With PET-OMat-S+D3(BJ) (machine-learned potential), we obtain for a 2D slab of tantalum iridium telluride (biaxial in-plane strain ε = +1%) an energy relative to the unstrained cell of 2.011 meV/atom and a mean in-plane stress, positive in tension of 0.809 N/m.